Computed values

| Formula | Symmetry | System | observed | Theory | Result |
|---|---|---|---|---|---|
| CaRuGe | #62 | - | - | r2SCAN | theoretical band gap 0.00 eV |
| BaCaTc2O6 | #26 | element: Tc | - | r²SCAN+U+V (U and V by linear response) | largest moment of an atom by r2SCAN+U+V 1.66 μB |
| Hg2NBr | P63/mmc | - | - | HSE06 | theoretical band gap 2.11 eV |
| TlLuSCl2 | #62 | - | - | r²SCAN+rVV10 | density 6.16 g/cm³; cohesive energy 4.52 eV/atom |
| TaOs2Zn | #225 | - | - | PBE | density 17.20 g/cm³; energy above competing phases 29 meV/atom; cohesive energy 6.63 eV/atom; states at Fermi level 0.76 per eV per atom |
| MgAl2S4 | #82 | - | - | PBE | energy of formation -1.20 eV/atom |
| TlCl2 | #136 | - | - | r2SCAN | energy of formation -0.86 eV/atom |
| Hf2RhAuSn2 | #115 | - | - | r2SCAN | energy of formation -0.74 eV/atom |
| Sr2CoN2 | #139 | - | - | PBE | density 4.74 g/cm³; energy above competing phases 5 meV/atom; cohesive energy 4.25 eV/atom; states at Fermi level 0.96 per eV per atom |
| NaCuFe2S4 | #121 | - | - | r2SCAN | theoretical band gap 0.66 eV |
| LiFeO2 | #26 | - | LiFeO2 (cubic, Fm-3m): density 4.368 g/cm³ (single crystal) | r²SCAN+U | density 3.59 g/cm³; energy above competing phases 14 meV/atom |
| Fe6NiInH2 | #225 | - | - | r2SCAN | net moment 1.64 μB/atom |
| CoCr5O9 | #147 | - | - | r²SCAN+U | volume 9.5 Å³/atom |
| BaAg2S2 | #139 | - | - | HSEsol | theoretical least direct gap 1.96 eV; density 6.34 g/cm³; energy above competing phases 25 meV/atom |
| cubic perovskite CaCoH3 | - | - | - | PBE | theoretical band gap 0.53 eV |
| LiBO2 | P21/c | - | formation enthalpy -1032.2 kJ/mol (298.15 K) | r²SCAN+rVV10 | energy of formation -2.56 eV/atom |